1. Sc2ZnGe2 (P4/mbm): r²SCAN plasma frequency ωp 3.11 eV, root-mean-square Fermi velocity 4.48 ×10⁵ m/s, ρλ 24.4 ×10⁻¹⁶ Ω m², ωp,min 3.06 eV, ωp,max 3.14 eV, best-axis ρλ 22.3 ×10⁻¹⁶ Ω m²